Calculated properties

Calculations on a Ga dangling bond back-bonded to three N atoms near the interface of SiO<sub>2</sub> on the polar faces of Al<sub>0.25</sub>Ga<sub>0.75</sub>N (0.6 Å into the Al0.25Ga0.75N from interface 1, the metal face, (0001), of Al0.25Ga0.75N against SiO2, total charge 0, reaction: among the atoms of Ga• + H2S, a step that breaks Ga-O and S-H and forms Al-S, Ga-O and O-H) with LC-ωPBE (remark: one path at one site in one model; a more direct path may be much lower; more than one step, with one saddle converged; not checked against measurements) yield an energy of the transition state relative to the neutral dangling bond alone and H2S in the gas of 1.06 eV.

With RPBE, we obtain for a Ge dangling bond (backed by two Si and one Ge) near the interface of SiO2 on relaxed Si0.5Ge0.5(001) (0.9 Å into the Si0.5Ge0.5 from interface 1, total charge 0, reaction: Ge• + H2S → Ge-SH + H) (remark: one path at one site in one model; the released atom ends up bonded, not free; the top is that of the reactants' approach, before the bond breaks; r2SCAN's zero-point terms may not suit the hybrids; not checked against measurements) an energy of the transition state relative to the neutral dangling bond alone and H2S in the gas of 1.74 eV.